Computed values

diffusion of the Ni self-interstitial along the coincidence interface of NiAl(110) with O-terminated α-quartz SiO2(0001), matched at 15:8 surface cells, rotated by 30°, SiO2 strained by 2.9% and 0.8% by PBEsol (remark: the same calculation in r2SCAN missed its lab check; an idealized interface; metastable, as the host can rebuild around the defect) → ΔE_m ([001]) 2.07 eV, ΔE_m ([1-10]) 2.09 eV, migration barrier along the easiest direction, referenced to bulk 1.88 eV, migration barrier in the easiest direction minus the bulk's, plus the segregation energy -1.71 eV
Ta2AlC (space group P63/mmc), Bi migration by the vacancy mechanism, on Al's site, paired with a vacancy of Al by optB86b-vdW on r2SCAN geometries (remark: not checked against measurements; activation energies built on it missed their lab check) → activation energy for migration within the (001) plane 0.68 eV, maximum saddle-point energy of the dopant-moving jumps, with the lowest dopant–vacancy pair as zero 0.47 eV
TaB2 (space group P6/mmm), Mg migration by the interstitial mechanism by PBEsol on r2SCAN geometries (remark: not checked against measurements) → activation energy for migration within the (001) plane 3.07 eV, E_m (3D), upper bound 3.35 eV, solution energy at the highest saddle point, relative to bulk Mg 13.00 eV, energy of the true interstitial relative to the lowest-energy configuration, in which it occupies a host site 2.71 eV, activation energy for migration as a true interstitial, with no stop on a host atom's site 0.37 eV
cubic ZrC (zirconium(IV) carbide) (space group Fm-3m, cubic), vacancy-mediated migration of In, substituting for Zr, as a complex with a vacant Zr site by PBEsol on r2SCAN geometries (remark: not checked against measurements; a lower path may be missing; activation energies built on it missed their lab check) → 3D migration barrier 5.62 eV, maximum saddle-point energy of the dopant-moving jumps, with the lowest dopant–vacancy pair as zero 5.49 eV
Re (space group P63/mmc), Cd migration by the vacancy mechanism, on Re's site, paired with a vacancy of Re by r²SCAN (remark: not checked against measurements) → activation energy for migration within the (001) plane 1.85 eV, E_m (3D), upper bound 1.97 eV, maximum saddle-point energy of the dopant-moving jumps, with the lowest dopant–vacancy pair as zero 1.17 eV, impurity–vacancy binding energy (positive if attractive) 0.36 eV
diffusion of the interstitial F in bulk C11b WSi2 by r²SCAN (remark: not checked against measurements) → migration energy barrier 0.32 eV
diffusion of the pair of substitutional Mg and a vacancy on Ni sites along the Σ5 (310)[001] symmetric tilt grain boundary in CsCl-type NiAl by PBEsol (remark: not checked against measurements; a path might leave an antisite behind; a lower path may exist) → ΔE_m ([1-30]) 4.36 eV, migration barrier along the easiest direction, referenced to bulk -0.52 eV, migration barrier in the easiest direction minus the bulk's, plus the segregation energy -2.66 eV
orthorhombic NiSi (nickel monosilicide) (space group Pnma, orthorhombic), vacancy-mediated migration of Bi, substitutional on the Si site, paired with a Si vacancy, b < a < c setting by RPBE on r2SCAN geometries (remark: not checked against measurements; activation energies built on it missed their lab check) → migration barrier E_m (∥ [010]) 1.37 eV, E_m (3D), upper bound 1.79 eV, maximum saddle-point energy of the dopant-moving jumps, with the lowest dopant–vacancy pair as zero 0.48 eV